Computed values

DFT-PBEsol predicts that orthorhombic ZrS2 (Pca21, orthorhombic) (uniaxially strained by +1.5% along [100], zero transverse strain) has a hole effective mass m_h* harmonically averaged over directions of 0.345 m_0, a total energy per atom referenced to zero strain of 2.615 meV/atom and a uniaxial tensile stress (negative in compression) of 2.834 GPa.
HSE06@PBE gives monoclinic HgAlInO2Se2 (C2, monoclinic) a calculated E_g of 1.70 eV.
DFT (r2SCAN) gives trigonal HgZnS2 (P3m1, trigonal) ([11-20] axis strained uniaxially by +3%) a calculated lowest direct bandgap of 0.825 eV.
DFT-PBEsol predicts that tetragonal Sm2NbVO8 (I-4, tetragonal) has a calculated E_g of 0.00 eV.
PBE+D3(BJ) predicts that monoclinic NbMo3S4Se4 (Pm, monoclinic) has a formation energy from the elements of -0.89 eV/atom.
PET-OMat-S (machine-learned potential) predicts that tetragonal BiFeO2S (P4mm, tetragonal) ([110] axis strained uniaxially by +3%) has a total energy per atom referenced to zero strain of 7.730 meV/atom and a uniaxial tensile stress (negative in compression) of 4.942 GPa.
DFT-PBEsol predicts that trigonal YSc2N3 (P-3m1, trigonal) has a DOS near E_F (about ±0.4 eV) of 0.042 states/eV per atom.
SevenNet-l3i5 (machine-learned potential) predicts that orthorhombic BiVO4 (Cmmm, orthorhombic) has an arithmetic mean of the Voigt and Reuss shear moduli of 62.79 GPa and an isotropic Young's modulus in the Voigt–Reuss–Hill (VRH) scheme of 165.1 GPa.
DFT-PBE predicts that monoclinic MoFeB8 (C2/m, monoclinic) (uniaxially strained by -2.25% along [010], zero transverse strain) has a DOS near E_F (about ±0.2 eV) of 0.120 states/eV per atom, a total energy per atom referenced to zero strain of 6.618 meV/atom and a uniaxial tensile stress (negative in compression) of -11.76 GPa.
DFT-PBEsol predicts that CdSnO3 (C2/m) (-2.4% biaxial strain in the (100) plane) has a volume per atom of 13.3 Å3/atom.
DFT-PBEsol predicts that orthorhombic Fe2CoMnNi4 (Pmmm, orthorhombic) has a formation energy from the elements of -0.02 eV/atom.
SCAN gives trigonal GaAlNAs (P3m1, trigonal) (remark: doubtful: it includes the strain energy of another functional's geometry) a formation energy from the elements of -0.45 eV/atom.
DFT-PBE predicts that tetragonal Ta3W2Cr3N4 (P4mm, tetragonal) (at 2 gigapascals) has a volume per atom of 11.4 Å3/atom.
DFT-PBE predicts that alpha′-CoFe (at 7.5 gigapascals) has a DOS near E_F (about ±0.2 eV) of 0.708 states/eV per atom, a degree of spin polarisation around E_F of -60.31 % and a maximum atom-resolved spin moment of 2.760 μB. Measurements on CoFe (ordered CsCl type, Pm-3m) at ambient pressure find an ordered moment of 3.05 μB (for Fe, approximate).
DFT (LDA) gives rhombohedral Li4CoCuIn2 (R3m, rhombohedral) (remark: doubtful: it includes the strain energy of another functional's geometry) a formation energy from the elements of -0.13 eV/atom.
DFT (r2SCAN) predicts that trigonal In6NP3Sb2 (P3m1, trigonal) has a volume per atom of 26.8 Å3/atom.
revTPSS gives trigonal GeSi2C3 (P3m1, trigonal) a volume per atom of 10.8 Å3/atom.
PBE+D3 gives calcite-type MgCO3 ([11-20] axis strained uniaxially by +2.4%) a total energy per atom referenced to zero strain of 3.250 meV/atom and a uniaxial tensile stress (negative in compression) of 4.421 GPa.
PBE+U gives Ca2VSi2O8 (P4bm) a unit-cell parameter a of 8.374 Å and a lattice parameter c of 4.995 Å.
DFT-PBE predicts that CoAu2InSb (P3m1) has a unit-cell parameter a of 4.473 Å, a lattice parameter c of 6.203 Å, a density of 10.65 g/cc and an average nearest-neighbor distance ⟨d_NN⟩ of 2.745 Å.
DFT-PBE gives tetragonal FeCo4 (I4/mmm, tetragonal) ([100] axis strained uniaxially by +1%) a total magnetic moment per atom of 1.78 μB per atom. In the lab, unstrained Fe0.2Co0.8 (alloy) shows a saturation moment per atom of 1.95 μB.
MACE-MPA-0 (machine-learned potential) predicts that Zr4CSb4 (I4/mmm) has a volume per atom of 30.4 Å3/atom.
PBE+D3(BJ) predicts that monoclinic CdZnP2S6 (C2, monoclinic) ((001) plane strained biaxially by +2%) has an electron effective mass m* of 0.27 m_0.
Tersoff (force field) gives monoclinic GeSi3 (Cm, monoclinic) ([100] axis strained uniaxially by -0.5%) a volume per atom of 20.6 Å3/atom.